C30H44P2PtS2 (P-1); r²SCAN+rVV10; hole effective mass at 7° from [10−1] 3.5 mₑ; hole mass 14° off the (010) normal 36 mₑ
BiEu3O7 (No. 2); r2SCAN meta-GGA; me* (11° from [101]) 14 mₑ; me* (27° from [1−1−1]) 19 mₑ; electron effective mass at 15° from the b axis 23 mₑ
Rh2Ca2As (No. 43); r2SCAN meta-GGA; imaginary part of the interband dielectric function at 3 eV 10; imaginary part of the interband dielectric function at 5 eV 6.6
Y2LaNa3Se6 (No. 12); r²SCAN+rVV10 shifted to the HSE06 gap; direct absorption edge (α = 1 μm⁻¹) 3.47 eV; calculated optical absorption onset relative to Eg 0.70 eV; direct absorption edge (α = 10 μm⁻¹) 3.61 eV; coefficient of direct absorption for 589 nm light 0.00 per μm; ideal solar conversion efficiency of a 0.5 micron thick PV cell without phonon-assisted absorption 1.4 %
Ga4Pd6Ca (No. 187); r2SCAN meta-GGA; colour parameter L* 78; a* (CIELAB colour) 3; colour coordinate b* 2; colour coordinate C* (CIELAB) 3
ZrScBa2S6 (No. 14); r²SCAN+rVV10; ⟨V_Bader⟩(Ba) 26.8 Å^3; ⟨V_Bader⟩(Sc) 9.7 Å^3; ⟨V_Bader⟩(Zr) 12.0 Å^3; ⟨V_Bader⟩(S) 28.8 Å^3
Nb5Si2As (No. 140); r2SCAN meta-GGA; plasma frequency 4.51 eV; rms Fermi velocity ⟨v_F²⟩^(1/2) 5.07 ×10⁵ m/s; ρ0 × λ 12.7 ×10⁻¹⁶ Ω m²; lowest free-carrier plasma energy 4.35 eV; ωp,max 4.82 eV; ρ0λ along the best axis 11.6 ×10⁻¹⁶ Ω m²
YAgAu4Al2 (R-3m); r2SCAN meta-GGA; ΔEf -0.49 eV per atom
In3Pd2La3 (No. 12); r2SCAN meta-GGA; imaginary part of the interband dielectric function at 3 eV 9.2; imaginary part of the interband dielectric function at 5 eV 7.3
AlZn12Ag6 (No. 148); r2SCAN meta-GGA; average Ag Bader charge -0.43 e; average Zn Bader charge 0.11 e; average Al Bader charge 1.24 e
AgMgLaCa (No. 99); r2SCAN meta-GGA; average Ca Bader charge 1.27 e; average La Bader charge 0.93 e; average Mg Bader charge -0.70 e; average Ag Bader charge -1.50 e
EuScO3 (Pnma); r2SCAN meta-GGA; site-resolved magnetic moment (Eu) 5.95 Bohr magnetons
Pa2TlNa3Se6 (No. 12); r²SCAN+rVV10; net spin moment 0.00 μ_B/atom
Ca2Fe2N3 (C2/m); r2SCAN meta-GGA; formation energy relative to the convex hull 6 meV per atom; atomization energy per atom 4.71 eV per atom; calculated density 4.20 g/cm^3
Sn3Mg4Ca (No. 123), 119Sn Mössbauer spectrum; r2SCAN meta-GGA; mean isomer shift δ with respect to CaSnO3 or SnO2 1.79 mm/s
In3Te4 (No. 166); r²SCAN+rVV10; unscreened plasma energy of the conduction electrons 3.20 eV; smallest principal value of unscreened ħω_p 1.61 eV; lowest bulk plasmon energy 14.61 eV; onset of interband transitions 0.68 eV; αs (opaque sample) 57 %; luminous transmittance of a 10 nm thick film 30 %
Tl2PaPuS4 (P2/m); r²SCAN+rVV10; Pu 6d PDOS per atom integrated over occupied states 1.9; Pu 5f PDOS per atom integrated over occupied states 5.5; mean energy of the filled plutonium 5f states measured from the Fermi level -0.90 eV; S 3p PDOS per atom integrated over occupied states 4.4; mean energy of the filled sulfur 3p states measured from the Fermi level -4.03 eV
Na3NdEr2Te6 (C2/m); r²SCAN+rVV10 shifted to the HSE06 gap; refractive index along c* at a wavelength of 589 nm 2.74; refractive index for 589 nm light polarised parallel to the b-axis 3.06; refractive index at 589 nm for light polarized along a 3.07
Ce2TlK3Se6 (No. 12); r²SCAN+rVV10; mean atomic volume 30.8 Å3/atom
C12H24Br8Fe3N24 (No. 147); r²SCAN+rVV10; ⟨V_Bader⟩(Fe) 11.0 Å^3; ⟨V_Bader⟩(C) 8.8 Å^3; ⟨V_Bader⟩(N) 11.7 Å^3; ⟨V_Bader⟩(H) 5.9 Å^3; ⟨V_Bader⟩(Br) 40.6 Å^3
C6H18B3Cl6N3Si3 (No. 161); r²SCAN+rVV10; Pugh's ratio B/G 1.90; speed of sound (longitudinal) 3.37 km s⁻¹; shear-wave speed cs 1.87 km s⁻¹; Debye sound velocity vD 2.09 km s⁻¹; Debye temperature (ΘD) 267 K; amorphous limit of the lattice thermal conductivity 0.73 W/(m K)
Y6Ru5Pt (Immm); r2SCAN meta-GGA; dNN(Y–Ru) 2.92 Å; dNN(Y–Pt) 2.97 Å
SnIn2S4 (No. 63); r2SCAN meta-GGA; In 5s PDOS per atom integrated over occupied states 0.9; occupied In 5s band centre relative to the VBM -6.50 eV; In 5p PDOS per atom integrated over occupied states 1.5; Sn 5s PDOS per atom integrated over occupied states 1.9; occupied Sn 5s band centre relative to the VBM -5.31 eV; Sn 5p PDOS per atom integrated over occupied states 1.5
TlNa5Br6 (No. 12); r²SCAN+rVV10 shifted to the HSE06 gap; long-wavelength refractive index 1.80; ε_inf 3.25; optical constant n at 589 nm 1.85; birefringence in the long-wavelength limit 0.006; Δn(589 nm) 0.007; Abbe number Vd 26
SrCa2VCl8 (P2/m); r²SCAN+U+rVV10; conduction-band density-of-states effective mass 9.2 mₑ; CB effective density of states at 300 K 7e+20 cm^-3; energy offset of the next same-spin conduction band 0.12 eV; density of states effective mass of holes 17 mₑ; valence band effective density of states Nv at 300 K 1.8e+21 cm^-3; separation of the two highest valence bands in the VBM spin channel 0.00 eV
Ir2VTa (No. 123); r2SCAN meta-GGA; g(EF) 0.59 per eV per atom
Sn3NiY (No. 107); r2SCAN meta-GGA; Sn 5p PDOS per atom integrated over occupied states 2.7; mean energy of the filled tin 5p states measured from the Fermi level -3.59 eV
ZnRh3Sc2 (No. 164); r2SCAN meta-GGA; Sc 3d PDOS per atom integrated over occupied states 1.8; mean energy of the filled scandium 3d states measured from the Fermi level -2.59 eV; Rh 4d PDOS per atom integrated over occupied states 8.5; mean energy of the filled rhodium 4d states measured from the Fermi level -2.45 eV; Zn 3d PDOS per atom integrated over occupied states 10; mean energy of the filled zinc 3d states measured from the Fermi level -6.93 eV
Bi2YbCaRb2 (No. 115); r²SCAN+rVV10; occupied Bi 6s band centre relative to the VBM -10.70 eV; Bi 6p PDOS per atom integrated over occupied states 4.5; occupied Bi 6p band centre relative to the VBM -2.10 eV
dittmarite-type NH4CoPO4·H2O; r²SCAN+U+rVV10; me* 32.00 mₑ
Np3TlCs4O12 (No. 139); r²SCAN+U; net spin moment 0.00 μ_B/atom
HfTe3O8 (No. 206); r2SCAN meta-GGA; energy separation between the two highest valence bands 0.00 eV